Fe5Si in P-3m1 | DFT-r2SCAN | bulk elastic modulus 175 GPa
Hf5NbC6 in C2/m | DFT-r2SCAN | G-modulus 205 GPa | tensile modulus 487 GPa
Cu3Ru4O12 in Im-3 | DFT-r2SCAN | G-modulus 109 GPa | tensile modulus 284 GPa
TlPt2Se3 in P-3m1 | DFT-HSE06 | theoretical min. direct gap 1.12 eV | theoretical electronic band gap Eg with SOC included 0.91 eV
BaRhCu2 in R3m | DFT-r2SCAN | G-modulus 24 GPa | tensile modulus 65 GPa
Hg8Te7Se in F-43m | r2SCAN+rVV10 | density 7.85 g/cm3 | energy above the convex hull of competing phases 9 meV atom⁻¹ | cohesive energy of the solid 1.78 eV per atom | DOS(EF) 0.01 per eV per atom
(201) La2Pd2Al surface in C2/c | DFT-r2SCAN | surface energy γ 1.04 J m-2
CaPd2As2 in I4/mmm | phonons alone in r2SCAN, at 300 K | electron MFP at 300 K (r²SCAN, incl. SOC correction if any) 5.7 nm | intrinsic (phonon-limited) resistivity ρ at 300 K 26.67 μΩ-cm